When the reaction Ga-O + H2O → Ga-OH + H-O of one molecule with one Ga-O bond in vitreous InGaZnO4 (at one 1.84 Å bond picked for a low transition state and for a low product, with the attacked Ga bonded to 4 O, and the leaving O to 2 Ga and 1 Zn at angles of 111° and 123° to the bond, in the product) is calculated with r²SCAN+rVV10 (remark: a learned potential made the glass; other bonds change too; the molecule splits at another bond first; the attacked bond doesn't fully break), the Bader charge on Ga at the site of attack is 1.94 e, the leaving O Bader charge is -1.29 e, the Bader charge on the O atom of the molecule is -1.33 e and the net Bader charge on the transferring H is 0.60 e.